Computed values

Calculations on the point defect Bi_Mo (site 2 of 5) in Ta2WMo5N8 in P3m1 (dopant: Bi, 5%) with r2SCAN+rVV10 yield a density of states within about 0.4 eV of the Fermi level of 0.373 states/eV per atom.
With vdW-DF3-opt1, we obtain for the neutral point defect V_Nb (site 2 of 3) in Ti4Nb3 in P21/m (28-site supercell) a density of states within about 0.4 eV of the Fermi level of 1.508 states/eV per atom.
With LDA, we obtain for the point defect C_B in SrCaPt8B2 in P6/mmm (dopant: C, 16.7%) a density of states within about 0.4 eV of the Fermi level of 0.493 states/eV per atom.
With HSE, we obtain for Hf11WO3 in P-1 (middle pair) a density of states within about 0.4 eV of the Fermi level of 0.420 states/eV per atom.
With HSE, we obtain for the neutral point defect Bi_Fe in FeBiO4 in I41md (36-site supercell) (remark: doubtful: the cells may be in different spin or electronic states, so their differences needn't come from the stated change) a density of states within about 0.4 eV of the Fermi level of 0.089 states/eV per atom, a spin polarisation near the Fermi level of -7.25 %, a net spin moment of the cell of 15.61 μB and a largest spin moment on one atom of 4.071 μB.
With rMS-RPBEl, we obtain for Nb2VWC3 in R3m a density of states within about 0.4 eV of the Fermi level of 0.395 states/eV per atom.
Calculations on In substituting for Zn in Mg3Pt4Zn in C2/m (1 in 4) with r2SCAN+SOC (remark: doubtful) yield a density of states within about 0.4 eV of the Fermi level of 0.238 states/eV per atom.
Calculations on the point defect Ag_Ir (11-fold site) in Sc2Hf2Ir3 in R-3m (site fraction 1/21) with r2SCAN+D3(BJ)-ATM+SOC yield a density of states within about 0.4 eV of the Fermi level of 0.340 states/eV per atom.
Calculations on the point defect In_Al (site 1 of 3) in Pt2NiAl3 in R3m (site fraction 1/12) with LAK yield a density of states within about 0.4 eV of the Fermi level of 0.484 states/eV per atom.
With GGA-PBEsol, we obtain for the neutral point defect V_Ag (next to 10 Ag and 2 Pt) in PtAg7 in Fm-3m (32-site supercell) a density of states within about 0.4 eV of the Fermi level of 0.252 states/eV per atom.
Calculations on ScRhGaAl4 in P4/mmm with GGA-PBEsol yield a density of states within about 0.4 eV of the Fermi level of 0.291 states/eV per atom.
Calculations on Si substituting for Al in MnAl2 in Fddd (25% Si) with HSE (remark: doubtful: the cells may differ in a second way, such as a distortion that only some of them made, so their differences needn't come from the stated change) yield a density of states within about 0.4 eV of the Fermi level of 0.428 states/eV per atom, a spin polarisation near the Fermi level of -28.38 %, a net spin moment of the cell of 6.981 μB and a largest spin moment on one atom of 3.917 μB.
Calculations on Pb substituting for Sn in V3Sn in P4/mmm (1 in 8) with OFR2 yield a density of states within about 0.4 eV of the Fermi level of 0.926 states/eV per atom.
Calculations on the neutral point defect P_i in monoclinic tungsten diphosphide (36-site supercell) with r²SCAN yield a density of states within about 0.4 eV of the Fermi level of 0.289 states/eV per atom.
Calculations on a neutral La vacancy (next to 1 As, 3 S and 2 Sn) in La4SnAsS2 in P2/m (32-atom cell) with vdW-DF3-opt1 yield a density of states within about 0.4 eV of the Fermi level of 0.399 states/eV per atom.
Calculations on the neutral point defect Sc_Al (6-fold site) in Sc3NiAl5 in P31m (27-site supercell) with GGA-PBEsol yield a density of states within about 0.4 eV of the Fermi level of 0.483 states/eV per atom.
Calculations on the neutral point defect Vac_Ta (site 2 of 5) in Ta5VCN5 in P3m1 (48-site supercell) with HSE yield a density of states within about 0.4 eV of the Fermi level of 0.197 states/eV per atom.
Calculations on the point defect Cl_S in TiCu3S4 in P-43m (site fraction 1/16) with r²SCAN yield a density of states within about 0.4 eV of the Fermi level of 0.626 states/eV per atom.
With HSE, we obtain for the point defect Hf_Y (next to 3 N) in Y8CN3 in R-3m (site fraction 1/32) a density of states within about 0.4 eV of the Fermi level of 0.512 states/eV per atom.
With GGA-PBEsol, we obtain for Mg2In6Ga in Immm a density of states within about 0.4 eV of the Fermi level of 0.419 states/eV per atom.
Calculations on distrontium cuprate in Immm with vdW-DF-C09 yield a density of states within about 0.4 eV of the Fermi level of 0.126 states/eV per atom.
Calculations on the point defect Br_Te in AuCu2GeTe4 in I-42m (site fraction 1/16) with HSE yield a density of states within about 0.4 eV of the Fermi level of 0.328 states/eV per atom.
With GGA-PBEsol, we obtain for a neutral Au vacancy (4-fold site) in SrAu6Ga4 in P-6m2 (33-atom cell) a density of states within about 0.4 eV of the Fermi level of 0.356 states/eV per atom.
Calculations on Ca3Pt8In in Cm with GGA-PBEsol yield a density of states within about 0.4 eV of the Fermi level of 0.464 states/eV per atom.